Relaxed structures from a DFT study of interstitial N at the perfect basal screw dislocation in GaN (P63mc)

They can include metastable forms and reference structures, such as a clean host or a free molecule. Learned potentials proposed many of the starting structures, and made any amorphous part.

The defect in the perfect supercell (Ga288N289, charge -1), relaxed in r2SCAN:
577
Lattice="16.5425 -15.5511 0 16.5425 15.5511 0 0 0 12.7345" pbc="T T T"
N 18.401 -13.633 0.001
N 20.332 -11.022 0.049
Ga 12.771 -10.366 0.033
N 12.833 -8.412 0.008
N 23.911 -8.417 0.003
Ga 9.178 -7.78 0.003
Ga 14.692 -7.79 0
Ga 20.274 -7.729 0.02
N 9.182 -5.826 0.002
N 14.697 -5.835 0.003
N 20.251 -5.787 0.002
N 25.743 -5.828 0.002
Ga 7.347 -5.189 0.001
Ga 12.866 -5.196 -0.001
Ga 23.905 -5.186 0.002
N 7.348 -3.237 0.001
N 12.863 -3.24 0.001
N 23.899 -3.232 0.002
N 29.403 -3.247 0.003
Ga 3.677 -2.603 0.001
Ga 9.187 -2.598 0.001
Ga 20.213 -2.608 0.002
Ga 25.736 -2.597 0.002
N 3.683 -0.656 0.001
N 14.703 -0.654 -0.001
N 31.229 -0.675 0.02
N 9.19 -0.645 0.001
N 20.216 -0.649 0.002
N 25.73 -0.645 0.002
Ga 1.843 -0.022 0.005
Ga 7.352 -0.004 0.001
Ga 12.867 -0.014 0
Ga 18.378 -0.016 -0.001
Ga 23.893 -0.003 0.002
Ga 29.399 -0.009 0.004
N 7.358 1.948 0.001
N 12.868 1.941 0.001
N 18.377 1.941 0.001
N 23.884 1.948 0.002
N 29.376 1.937 0.008
Ga 3.684 2.587 0.002
Ga 9.195 2.585 0.001
Ga 14.706 2.578 0.001
Ga 20.213 2.58 0.001
Ga 25.722 2.586 0.003
N 9.208 4.538 0.002
N 14.708 4.532 0.001
N 20.212 4.535 0.001
N 25.708 4.54 0.007
Ga 7.369 5.179 0.002
Ga 12.872 5.173 0.001
Ga 18.377 5.173 0.001
Ga 23.876 5.177 0.003
N 12.872 7.126 0.001
N 18.378 7.126 0.001
N 23.881 7.131 0.002
Ga 9.202 7.77 0.001
Ga 14.708 7.765 0.001
Ga 20.214 7.767 0.001
N 14.707 9.717 0.002
N 20.216 9.72 0.002
Ga 12.867 10.355 0.002
Ga 18.379 10.358 0.002
N 18.38 12.309 0.002
Ga 14.698 12.936 0.009
N 14.554 -11.026 0.072
Ga 18.553 -10.255 0.134
N 18.466 -8.303 0.119
N 15.626 -13.6 1.585
Ga 17.466 -12.944 1.557
N 11.887 -11.015 1.626
N 17.482 -10.991 1.583
Ga 15.622 -10.374 1.56
Ga 21.205 -10.364 1.626
N 10.089 -8.416 1.597
N 15.628 -8.416 1.59
N 21.181 -8.409 1.612
Ga 11.931 -7.776 1.599
Ga 23.005 -7.772 1.603
Ga 17.463 -7.738 1.626
N 6.428 -5.828 1.594
N 11.938 -5.824 1.595
N 17.453 -5.794 1.61
N 22.991 -5.818 1.597
Ga 10.103 -5.189 1.593
Ga 15.616 -5.188 1.592
Ga 21.149 -5.173 1.599
Ga 26.659 -5.189 1.594
N 4.593 -3.239 1.595
N 10.105 -3.235 1.593
N 15.618 -3.234 1.593
N 21.144 -3.223 1.598
N 26.653 -3.237 1.594
Ga 6.43 -2.597 1.593
Ga 11.947 -2.602 1.592
Ga 17.463 -2.614 1.585
Ga 22.98 -2.593 1.593
Ga 28.49 -2.598 1.595
N 0.916 -0.653 1.595
N 17.46 -0.653 1.591
N 6.435 -0.646 1.594
N 11.947 -0.648 1.593
N 22.975 -0.64 1.593
N 28.483 -0.648 1.599
Ga 4.596 -0.004 1.594
Ga 10.109 -0.009 1.593
Ga 15.623 -0.017 1.59
Ga 21.135 -0.009 1.591
Ga 26.647 -0.005 1.595
Ga 32.166 -0.002 1.589
N 4.606 1.943 1.599
N 10.113 1.945 1.593
N 15.623 1.939 1.592
N 21.131 1.946 1.593
N 26.634 1.945 1.597
Ga 6.441 2.586 1.596
Ga 11.951 2.581 1.592
Ga 17.459 2.579 1.591
Ga 22.968 2.585 1.594
Ga 28.473 2.586 1.597
N 6.486 4.537 1.611
N 11.958 4.535 1.593
N 17.46 4.533 1.592
N 22.962 4.539 1.596
Ga 10.121 5.176 1.593
Ga 15.625 5.172 1.592
Ga 21.127 5.175 1.594
Ga 26.613 5.181 1.608
N 10.121 7.13 1.594
N 15.625 7.126 1.593
N 21.13 7.129 1.594
Ga 11.956 7.767 1.594
Ga 17.461 7.766 1.593
Ga 22.967 7.77 1.594
N 11.954 9.719 1.595
N 17.463 9.717 1.594
Ga 15.625 10.355 1.595
Ga 21.134 10.361 1.594
N 15.624 12.303 1.597
Ga 17.459 12.951 1.595
N 18.377 -13.592 3.175
Ga 14.709 -12.956 3.178
N 14.708 -11.005 3.18
N 20.232 -11.003 3.189
Ga 12.864 -10.376 3.183
Ga 18.384 -10.362 3.192
N 12.859 -8.42 3.184
N 18.39 -8.409 3.203
N 23.921 -8.416 3.193
Ga 9.178 -7.779 3.188
Ga 14.703 -7.786 3.18
Ga 20.228 -7.775 3.185
N 9.182 -5.826 3.186
N 14.698 -5.829 3.186
N 20.224 -5.819 3.185
N 25.744 -5.825 3.187
Ga 7.346 -5.188 3.185
Ga 12.863 -5.192 3.186
Ga 18.384 -5.176 3.187
Ga 23.905 -5.184 3.187
N 7.348 -3.236 3.185
N 12.863 -3.237 3.185
N 18.384 -3.224 3.187
N 23.9 -3.231 3.186
N 29.412 -3.237 3.185
Ga 3.672 -2.594 3.185
Ga 9.188 -2.598 3.185
Ga 14.703 -2.601 3.184
Ga 20.221 -2.592 3.187
Ga 25.736 -2.595 3.186
N 3.673 -0.643 3.185
N 9.19 -0.646 3.185
N 14.703 -0.646 3.185
N 20.217 -0.639 3.186
N 25.73 -0.643 3.187
N 31.248 -0.642 3.185
Ga 1.835 0.007 3.181
Ga 7.352 -0.006 3.186
Ga 12.866 -0.011 3.184
Ga 18.377 -0.012 3.182
Ga 23.892 -0.005 3.186
Ga 29.41 -0.001 3.184
N 7.361 1.945 3.188
N 12.869 1.943 3.184
N 18.376 1.943 3.184
N 23.885 1.948 3.187
N 29.408 1.951 3.183
Ga 3.676 2.593 3.182
Ga 9.197 2.584 3.186
Ga 14.706 2.579 3.183
Ga 20.212 2.582 3.184
Ga 25.722 2.587 3.188
N 9.216 4.537 3.19
N 14.71 4.533 3.184
N 20.21 4.536 3.184
N 25.705 4.539 3.197
Ga 7.384 5.181 3.196
Ga 12.875 5.174 3.184
Ga 18.375 5.173 3.184
Ga 23.876 5.179 3.19
N 12.875 7.127 3.184
N 18.377 7.127 3.185
N 23.882 7.132 3.187
Ga 9.209 7.773 3.188
Ga 14.709 7.766 3.185
Ga 20.213 7.769 3.185
N 14.708 9.718 3.186
N 20.215 9.721 3.185
Ga 12.872 10.362 3.185
Ga 18.379 10.362 3.186
N 18.379 12.313 3.186
Ga 14.707 12.957 3.185
N 15.622 -13.598 4.776
Ga 17.463 -12.96 4.776
N 11.941 -11.009 4.777
N 17.463 -11.008 4.776
Ga 15.622 -10.369 4.776
Ga 21.149 -10.366 4.776
N 10.101 -8.419 4.777
N 15.622 -8.414 4.776
N 21.154 -8.412 4.777
Ga 11.944 -7.784 4.776
Ga 17.464 -7.772 4.777
Ga 22.989 -7.777 4.777
N 6.426 -5.827 4.777
N 11.94 -5.829 4.777
N 17.462 -5.817 4.777
N 22.985 -5.822 4.777
Ga 10.105 -5.19 4.777
Ga 15.622 -5.192 4.776
Ga 21.143 -5.186 4.777
Ga 26.662 -5.186 4.777
N 4.591 -3.235 4.777
N 10.106 -3.236 4.776
N 15.621 -3.236 4.776
N 21.142 -3.231 4.777
N 26.658 -3.234 4.777
Ga 6.429 -2.595 4.776
Ga 11.946 -2.6 4.776
Ga 17.459 -2.595 4.776
Ga 22.978 -2.595 4.777
Ga 28.495 -2.594 4.777
N 0.92 -0.638 4.776
N 6.43 -0.644 4.777
N 11.947 -0.647 4.777
N 17.459 -0.642 4.777
N 22.973 -0.642 4.777
N 28.491 -0.642 4.777
Ga 4.591 0 4.776
Ga 10.11 -0.009 4.777
Ga 15.621 -0.01 4.777
Ga 21.135 -0.004 4.777
Ga 26.653 -0.003 4.777
Ga 32.166 0.002 4.777
N 10.117 1.944 4.776
N 15.622 1.944 4.776
N 21.13 1.948 4.777
N 26.648 1.95 4.776
N 4.596 1.952 4.776
Ga 6.436 2.588 4.776
Ga 11.953 2.581 4.776
Ga 17.459 2.58 4.776
Ga 22.966 2.586 4.777
Ga 28.491 2.589 4.776
N 6.449 4.542 4.777
N 11.965 4.534 4.777
N 17.46 4.534 4.777
N 22.955 4.539 4.777
Ga 10.132 5.177 4.777
Ga 15.625 5.172 4.777
Ga 21.123 5.176 4.777
Ga 26.645 5.177 4.777
N 10.129 7.131 4.777
N 15.625 7.125 4.777
N 21.128 7.13 4.777
Ga 11.961 7.77 4.777
Ga 17.46 7.767 4.777
Ga 22.964 7.772 4.777
N 11.957 9.722 4.777
N 17.461 9.72 4.777
Ga 15.626 10.363 4.777
Ga 21.132 10.364 4.777
N 15.625 12.315 4.777
Ga 17.462 12.961 4.776
N 18.377 -13.592 6.378
Ga 14.709 -12.956 6.375
N 14.708 -11.004 6.373
N 20.232 -11.003 6.364
Ga 12.864 -10.375 6.37
Ga 18.384 -10.362 6.361
N 12.859 -8.42 6.369
N 18.39 -8.409 6.35
N 23.921 -8.416 6.36
Ga 9.178 -7.779 6.365
Ga 14.703 -7.786 6.373
Ga 20.228 -7.775 6.367
N 9.182 -5.826 6.367
N 14.698 -5.829 6.367
N 20.224 -5.819 6.368
N 25.744 -5.825 6.366
Ga 7.346 -5.188 6.368
Ga 12.863 -5.192 6.367
Ga 18.384 -5.176 6.366
Ga 23.905 -5.184 6.366
N 7.348 -3.236 6.367
N 12.863 -3.237 6.368
N 18.384 -3.224 6.365
N 23.9 -3.231 6.367
N 29.412 -3.237 6.368
Ga 3.672 -2.594 6.368
Ga 9.188 -2.598 6.368
Ga 14.703 -2.601 6.369
Ga 20.221 -2.592 6.366
Ga 25.736 -2.595 6.367
N 3.673 -0.643 6.368
N 9.19 -0.646 6.368
N 14.703 -0.646 6.368
N 20.217 -0.639 6.367
N 25.73 -0.643 6.366
N 31.248 -0.642 6.368
Ga 1.835 0.007 6.372
Ga 7.352 -0.006 6.367
Ga 12.866 -0.011 6.369
Ga 18.377 -0.012 6.371
Ga 23.892 -0.005 6.367
Ga 29.41 -0.001 6.369
N 7.361 1.945 6.365
N 12.869 1.943 6.369
N 18.376 1.943 6.369
N 23.885 1.948 6.366
N 29.408 1.951 6.369
Ga 3.676 2.593 6.371
Ga 9.197 2.584 6.367
Ga 14.706 2.579 6.37
Ga 20.212 2.582 6.369
Ga 25.722 2.587 6.364
N 9.216 4.537 6.363
N 14.71 4.533 6.369
N 20.21 4.536 6.369
N 25.705 4.539 6.356
Ga 7.384 5.181 6.357
Ga 12.875 5.174 6.37
Ga 18.375 5.173 6.369
Ga 23.876 5.179 6.363
N 12.875 7.127 6.369
N 18.377 7.127 6.368
N 23.882 7.132 6.366
Ga 9.209 7.773 6.365
Ga 14.709 7.766 6.368
Ga 20.213 7.769 6.368
N 14.708 9.718 6.367
N 20.215 9.721 6.368
Ga 12.872 10.362 6.368
Ga 18.379 10.362 6.367
N 18.379 12.313 6.367
Ga 14.707 12.957 6.368
N 11.887 -11.015 7.927
Ga 21.205 -10.364 7.927
N 21.181 -8.409 7.941
Ga 17.463 -7.738 7.927
N 17.453 -5.794 7.943
N 6.487 4.537 7.942
Ga 26.613 5.181 7.945
N 15.626 -13.6 7.968
Ga 17.466 -12.944 7.995
N 17.481 -10.991 7.97
Ga 15.622 -10.374 7.993
N 10.089 -8.416 7.956
N 15.628 -8.416 7.963
Ga 11.931 -7.776 7.954
Ga 23.005 -7.772 7.95
N 6.428 -5.828 7.96
N 11.938 -5.824 7.958
N 22.991 -5.818 7.956
Ga 10.103 -5.189 7.96
Ga 15.616 -5.188 7.961
Ga 21.15 -5.173 7.954
Ga 26.659 -5.189 7.959
N 4.593 -3.239 7.958
N 10.105 -3.236 7.96
N 15.618 -3.234 7.96
N 21.144 -3.223 7.955
N 26.653 -3.237 7.959
Ga 6.43 -2.597 7.96
Ga 11.947 -2.602 7.961
Ga 17.463 -2.614 7.968
Ga 22.98 -2.593 7.96
Ga 28.49 -2.598 7.958
N 0.916 -0.652 7.957
N 17.46 -0.653 7.962
N 6.435 -0.646 7.959
N 11.947 -0.648 7.96
N 22.975 -0.64 7.96
N 28.483 -0.648 7.955
Ga 4.595 -0.004 7.959
Ga 10.109 -0.009 7.96
Ga 15.623 -0.017 7.963
Ga 21.135 -0.009 7.962
Ga 26.647 -0.005 7.958
Ga 32.166 -0.002 7.964
N 4.606 1.943 7.954
N 10.113 1.945 7.96
N 15.623 1.939 7.961
N 21.131 1.946 7.96
N 26.634 1.945 7.955
Ga 6.441 2.586 7.957
Ga 11.951 2.581 7.961
Ga 17.459 2.579 7.961
Ga 22.968 2.585 7.959
Ga 28.473 2.586 7.956
N 11.958 4.535 7.96
N 17.46 4.533 7.961
N 22.962 4.539 7.957
Ga 10.121 5.176 7.96
Ga 15.625 5.172 7.961
Ga 21.127 5.175 7.959
N 10.121 7.13 7.959
N 15.625 7.126 7.96
N 21.13 7.129 7.959
Ga 11.956 7.767 7.959
Ga 17.461 7.766 7.96
Ga 22.967 7.77 7.959
N 11.954 9.719 7.958
N 17.463 9.717 7.959
Ga 15.625 10.355 7.958
Ga 21.134 10.361 7.959
N 15.624 12.304 7.955
Ga 17.459 12.951 7.958
Ga 18.554 -10.255 9.419
N 18.466 -8.303 9.434
N 14.556 -11.026 9.481
N 20.332 -11.021 9.503
Ga 12.772 -10.366 9.521
N 12.833 -8.412 9.545
N 23.911 -8.417 9.549
Ga 20.274 -7.728 9.533
N 14.697 -5.835 9.55
N 31.229 -0.675 9.533
Ga 1.843 -0.021 9.548
Ga 29.399 -0.009 9.549
N 29.376 1.937 9.545
Ga 25.722 2.586 9.55
N 25.708 4.54 9.546
Ga 14.698 12.936 9.544
N 18.401 -13.633 9.552
Ga 14.681 -12.97 9.555
Ga 9.178 -7.78 9.55
Ga 14.693 -7.79 9.553
N 9.182 -5.826 9.551
N 20.251 -5.786 9.551
N 25.743 -5.828 9.55
Ga 7.347 -5.189 9.552
Ga 12.866 -5.195 9.554
Ga 18.372 -5.241 9.576
Ga 23.904 -5.186 9.551
N 18.382 -3.259 9.555
N 7.348 -3.237 9.552
N 12.863 -3.24 9.552
N 23.899 -3.232 9.551
N 29.403 -3.247 9.55
Ga 3.677 -2.602 9.552
Ga 9.187 -2.598 9.552
Ga 14.706 -2.613 9.559
Ga 20.213 -2.608 9.551
Ga 25.736 -2.597 9.551
N 3.683 -0.655 9.552
N 14.703 -0.654 9.554
N 9.19 -0.645 9.552
N 20.216 -0.649 9.551
N 25.73 -0.645 9.551
Ga 7.352 -0.004 9.552
Ga 12.867 -0.014 9.553
Ga 18.378 -0.016 9.553
Ga 23.893 -0.003 9.551
N 7.358 1.948 9.552
N 12.868 1.941 9.552
N 18.377 1.941 9.552
N 23.884 1.948 9.551
Ga 3.684 2.588 9.551
Ga 9.195 2.585 9.552
Ga 14.706 2.578 9.552
Ga 20.213 2.58 9.552
N 9.208 4.538 9.551
N 14.708 4.532 9.552
N 20.212 4.535 9.552
Ga 7.369 5.179 9.551
Ga 12.872 5.173 9.552
Ga 18.377 5.173 9.552
Ga 23.876 5.177 9.55
N 12.872 7.126 9.552
N 18.378 7.126 9.552
N 23.881 7.131 9.551
Ga 9.202 7.77 9.552
Ga 14.708 7.765 9.552
Ga 20.214 7.767 9.552
N 14.707 9.717 9.551
N 20.216 9.72 9.551
Ga 12.867 10.355 9.552
Ga 18.379 10.358 9.552
N 18.38 12.309 9.551
N 15.518 -13.708 11.144
Ga 17.379 -13.108 11.144
N 16.902 -11.358 11.15
N 11.898 -11.011 11.144
Ga 15.346 -10.414 11.144
Ga 21.151 -10.368 11.144
N 17.905 -10.313 11.143
N 15.556 -8.47 11.144
N 10.088 -8.418 11.144
N 21.151 -8.407 11.144
Ga 17.497 -8.093 11.144
Ga 11.931 -7.779 11.144
Ga 22.99 -7.78 11.144
N 17.464 -5.926 11.144
N 6.429 -5.83 11.144
N 11.937 -5.826 11.144
N 22.993 -5.823 11.144
Ga 10.103 -5.189 11.144
Ga 15.656 -5.24 11.144
Ga 21.158 -5.166 11.144
Ga 26.657 -5.19 11.144
N 15.626 -3.262 11.144
N 4.595 -3.243 11.144
N 10.104 -3.236 11.144
N 21.147 -3.217 11.144
N 26.652 -3.238 11.144
Ga 6.431 -2.597 11.144
Ga 11.945 -2.604 11.144
Ga 17.463 -2.62 11.144
Ga 22.981 -2.59 11.144
Ga 28.49 -2.602 11.144
N 0.909 -0.655 11.144
N 17.46 -0.657 11.144
N 28.484 -0.653 11.144
N 6.435 -0.646 11.144
N 11.946 -0.649 11.144
N 22.977 -0.639 11.144
Ga 32.124 -0.065 11.144
Ga 4.596 -0.004 11.144
Ga 10.109 -0.008 11.144
Ga 15.624 -0.017 11.144
Ga 21.134 -0.013 11.144
Ga 26.648 -0.006 11.144
N 4.606 1.947 11.144
N 10.113 1.945 11.144
N 15.623 1.939 11.144
N 21.131 1.943 11.144
N 26.633 1.946 11.144
Ga 6.438 2.593 11.144
Ga 11.95 2.58 11.144
Ga 17.46 2.578 11.144
Ga 22.968 2.583 11.144
Ga 28.474 2.584 11.144
N 6.46 4.545 11.144
N 11.957 4.534 11.144
N 17.46 4.533 11.144
N 22.962 4.538 11.144
Ga 10.12 5.175 11.144
Ga 15.624 5.171 11.144
Ga 21.128 5.175 11.144
Ga 26.616 5.179 11.144
N 10.119 7.129 11.144
N 15.625 7.125 11.144
N 21.13 7.129 11.144
Ga 11.954 7.765 11.144
Ga 17.461 7.765 11.144
Ga 22.968 7.769 11.144
N 11.952 9.716 11.144
N 17.462 9.717 11.144
Ga 15.624 10.356 11.144
Ga 21.135 10.358 11.144
N 15.619 12.306 11.144
Ga 17.459 12.947 11.144
Ga 14.681 -12.969 12.732
Ga 18.372 -5.241 12.711
N 18.382 -3.259 12.732
Ga 14.706 -2.613 12.728
